- gaseous SOI2, name: diiodooxosulfur: binary-encounter-Bethe (BEB) theory on Hartree-Fock orbitals with an ωB97M-V threshold (remark: this method missed its lab check) peak total electron-impact ionisation cross-section 13.9 Å²
- gaseous MoCpMe(CO)3, name: tricarbonyl(cyclopentadienyl)(methyl)molybdenum: binary-encounter-Bethe (BEB) theory on G0W0 levels//ωB97X-D3(BJ) (remark: not checked against measurements) peak total electron-impact ionisation cross-section 30.2 Å², electron energy at the ionization cross section maximum 78 eV
- gaseous Ti(NCO)(NMe2)3, name: tris(dimethylamido)(isocyanato)titanium: binary-encounter-Bethe (BEB) theory on G0W0 levels//ωB97X-D3(BJ) (remark: not checked against measurements) peak total electron-impact ionisation cross-section 34.6 Å², electron energy at the ionization cross section maximum 77 eV
- gaseous AsOBr2, name: dibromooxoarsenic: binary-encounter-Bethe (BEB) theory on G0W0 levels//ωB97X-D3(BJ) (remark: this method missed its lab check) peak total electron-impact ionisation cross-section 13.1 Å²
- gaseous Rh(cod), name: (1,5-cyclooctadiene)rhodium: binary-encounter-Bethe (BEB) theory on G0W0 levels//ωB97X-D3(BJ) (remark: not checked against measurements) peak total electron-impact ionisation cross-section 31.5 Å², electron energy at the ionization cross section maximum 69 eV
- gaseous Sn(OH)(Me-amd), name: (N,N'-dimethylacetamidinato)(hydroxo)tin: binary-encounter-Bethe (BEB) theory on Hartree-Fock orbitals with an ωB97M-V threshold (remark: this method missed its lab check) peak total electron-impact ionisation cross-section 19.4 Å²
- gaseous ZnEt(NiPr2), name: (diisopropylamido)(ethyl)zinc: binary-encounter-Bethe (BEB) theory on Hartree-Fock orbitals with an ωB97M-V threshold (remark: this method missed its lab check) peak total electron-impact ionisation cross-section 26.4 Å²
- gaseous BeMe2, name: dimethylberyllium: binary-encounter-Bethe (BEB) theory on G0W0 levels//ωB97X-D3(BJ) (remark: this method missed its lab check) peak total electron-impact ionisation cross-section 8.58 Å²
- gaseous InCl3(PMe3), name: trichloro(trimethylphosphine)indium: binary-encounter-Bethe (BEB) theory on G0W0 levels//ωB97X-D3(BJ) (remark: this method missed its lab check) peak total electron-impact ionisation cross-section 27.2 Å²
- gaseous Zr(SiH3)4, name: tetrakis(silyl)zirconium: binary-encounter-Bethe (BEB) theory on G0W0 levels//ωB97X-D3(BJ) (remark: not checked against measurements) peak total electron-impact ionisation cross-section 25.3 Å², electron energy at the ionization cross section maximum 56 eV
- gaseous SnEt2, name: diethyltin: binary-encounter-Bethe (BEB) theory on G0W0 levels//ωB97X-D3(BJ) (remark: this method missed its lab check) peak total electron-impact ionisation cross-section 17.6 Å²
- gaseous BHI2, name: diiodoborane: binary-encounter-Bethe (BEB) theory on G0W0 levels//ωB97X-D3(BJ) (remark: this method missed its lab check) peak total electron-impact ionisation cross-section 13.3 Å²
- gaseous SnMeEt, name: ethyl(methyl)tin: binary-encounter-Bethe (BEB) theory on G0W0 levels//ωB97X-D3(BJ) (remark: this method missed its lab check) peak total electron-impact ionisation cross-section 14.5 Å²
- gaseous HfCl3(OPh), name: trichloro(phenoxo)hafnium: binary-encounter-Bethe (BEB) theory on G0W0 levels//ωB97X-D3(BJ) (remark: not checked against measurements) peak total electron-impact ionisation cross-section 28.9 Å², electron energy at the ionization cross section maximum 72 eV
- gaseous Y(OH)2, name: dihydroxoyttrium: binary-encounter-Bethe (BEB) theory on G0W0 levels//ωB97X-D3(BJ) (remark: not checked against measurements) peak total electron-impact ionisation cross-section 9.75 Å², electron energy at the ionization cross section maximum 71 eV
- gaseous In(OH)2, name: dihydroxoindium: binary-encounter-Bethe (BEB) theory on Hartree-Fock orbitals with an ωB97M-V threshold (remark: this method missed its lab check) peak total electron-impact ionisation cross-section 7.48 Å²
- gaseous Ge(OH)(OtBu), name: (tert-butoxo)(hydroxo)germanium: binary-encounter-Bethe (BEB) theory on Hartree-Fock orbitals with an ωB97M-V threshold (remark: this method missed its lab check) peak total electron-impact ionisation cross-section 16.3 Å²
- gaseous WCl5(OEt), name: pentachloro(ethoxo)tungsten: binary-encounter-Bethe (BEB) theory on G0W0 levels//ωB97X-D3(BJ) (remark: not checked against measurements) peak total electron-impact ionisation cross-section 29.6 Å², electron energy at the ionization cross section maximum 71 eV
- gaseous SnF4(py), name: tetrafluoro(pyridine)tin: binary-encounter-Bethe (BEB) theory on Hartree-Fock orbitals with an ωB97M-V threshold (remark: this method missed its lab check) peak total electron-impact ionisation cross-section 16.5 Å²
- gaseous ZrCp2Cl2, name: dichlorobis(cyclopentadienyl)zirconium: binary-encounter-Bethe (BEB) theory on G0W0 levels//ωB97X-D3(BJ) (remark: not checked against measurements) peak total electron-impact ionisation cross-section 35.5 Å², electron energy at the ionization cross section maximum 70 eV
- gaseous FeI2(CO)2, name: dicarbonyldiiodoiron: binary-encounter-Bethe (BEB) theory on G0W0 levels//ωB97X-D3(BJ) (remark: not checked against measurements; a ground state's spin is unsure) peak total electron-impact ionisation cross-section 19.8 Å², electron energy at the ionization cross section maximum 69 eV
- gaseous MoO2(NH2), name: amidodioxomolybdenum: binary-encounter-Bethe (BEB) theory on G0W0 levels//ωB97X-D3(BJ) (remark: not checked against measurements) peak total electron-impact ionisation cross-section 10.6 Å², electron energy at the ionization cross section maximum 86 eV
- gaseous TaH3, name: tantalum trihydride: binary-encounter-Bethe (BEB) theory on G0W0 levels//ωB97X-D3(BJ) (remark: not checked against measurements) peak total electron-impact ionisation cross-section 7.70 Å², electron energy at the ionization cross section maximum 57 eV
- gaseous ZrCl(OH)2, name: chlorodihydroxozirconium: binary-encounter-Bethe (BEB) theory on G0W0 levels//ωB97X-D3(BJ) (remark: not checked against measurements) peak total electron-impact ionisation cross-section 12.6 Å², electron energy at the ionization cross section maximum 76 eV
- gaseous B(CH2Ph)Cl2, name: (benzyl)dichloroborane: binary-encounter-Bethe (BEB) theory on Hartree-Fock orbitals with an ωB97M-V threshold (remark: this method missed its lab check) peak total electron-impact ionisation cross-section 22.2 Å²
- gaseous GeH3(iBu), name: isobutylgermane: binary-encounter-Bethe (BEB) theory on G0W0 levels//ωB97X-D3(BJ) (remark: this method missed its lab check) peak total electron-impact ionisation cross-section 16.5 Å²